Computed values

Formula; Symmetry; System; Method; Result
SiC; No. 186; tellurium occupying the silicon site at a single Shockley fault with (3,1) stacking on the (0001) plane, 4H polytype, Zhdanov notation read towards the Si face, charge state 0; r2SCAN (VASP); "Bader charge of Te (on the site nearest the fault plane) 1.2 e; shortest Te-C distance (on the site nearest the fault plane) 2.082 Å; displacement of Te off its site (on the site nearest the fault plane) 0.34 Å; Bader charge of Te (far from the fault) 1.2 e; shortest Te-C distance (far from the fault) 2.113 Å; displacement of Te off its site (far from the fault) 0.35 Å"
InN; No. 186; Te solute atom at an N lattice site near the I2 SF on (0001), q = +1; r2SCAN; "Bader charge of Te (on the site nearest the fault plane) -0.72 e; distance from Te to its nearest atom (on the site nearest the fault plane) 2.681 Å; Bader charge of Te (far from the fault) -0.74 e; distance from Te to its nearest atom (far from the fault) 2.685 Å"
InP; No. 216; tellurium on a phosphorus site at a coherent twin boundary (CTB) on (111), rotation-type twin, total supercell charge +1; r2SCAN (VASP); "Bader charge of Te (on the site nearest the fault plane) -0.6 e; shortest Te-In distance (on the site nearest the fault plane) 2.866 Å; displacement of Te off its site (on the site nearest the fault plane) 0.01 Å; Bader charge of Te (far from the fault) -0.6 e; shortest Te-In distance (far from the fault) 2.865 Å; displacement of Te off its site (far from the fault) 0.01 Å"
GaAs; No. 216; Te_As at the ESF on the (111) plane, q = +1; r2SCAN (VASP); "Bader charge of Te (on the site nearest the fault plane) -0.5 e; shortest Te-Ga distance (on the site nearest the fault plane) 2.685 Å; displacement of Te off its site (on the site nearest the fault plane) 0.01 Å; Bader charge of Te (far from the fault) -0.5 e; shortest Te-Ga distance (far from the fault) 2.684 Å; displacement of Te off its site (far from the fault) 0.00 Å"
GaP; F-43m; Te on P's site at the coherent twin boundary on (111), a rotation twin, charge +1; r2SCAN (VASP); "Bader charge of Te (on the site nearest the fault plane) -0.5 e; shortest Te-Ga distance (on the site nearest the fault plane) 2.646 Å; displacement of Te off its site (on the site nearest the fault plane) 0.00 Å; Bader charge of Te (far from the fault) -0.5 e; shortest Te-Ga distance (far from the fault) 2.644 Å; displacement of Te off its site (far from the fault) 0.00 Å"